According to HSE, the F<sub>O</sub>-Ag<sub>Zn</sub> complex in wurtzite ZnO in P6<sub>3</sub>mc, no. 186 (charge +1, spin 1/2, about Cs symmetry, nucleus: Zn with 4 O at 1.95 to 1.99 Å, 3.06 Å from the atom with the most spin, mean of 2 alike) (remark: the isotropic part lacks core polarization) has a ⁶⁷Zn A-tensor principal value closest to zero of -4.36 MHz, a middle ⁶⁷Zn A-tensor principal value (ordered by magnitude) of -6.58 MHz and a ⁶⁷Zn principal hyperfine coupling constant (largest in magnitude) of -7.13 MHz.